{"compound": "Fe3Co3Ni", "space_group": "I4mm", "system": "(110) surface, 6.9 Å film", "method": "r2SCAN+rVV10", "density of states within about 0.2 eV of the Fermi level [states/eV per atom]": 0.783, "spin polarisation near the Fermi level [%]": -63.33, "largest spin moment on one atom [μB]": 3.223}
{"compound": "Zr3GeO8", "space_group": "I-42m", "system": "Na substituting for Zr (8-fold site), 1 in 6", "method": "mBEEF", "remark": "doubtful: it includes the strain energy of another functional's geometry", "substitution energy [eV]": 12.01}
{"compound": "Au1 Mn4 N2 Ni1", "space_group": "P-6m2", "system": "(11-20) facet, 7.0 Å thin film", "method": "PBEsol", "surface energy [J/m²]": 2.04}
{"compound": "Ge1 Hf1 N2 O1", "space_group": "Cc", "method": "MACE-MPA-0 (machine-learned potential)", "energy of formation [eV per atom]": -1.31}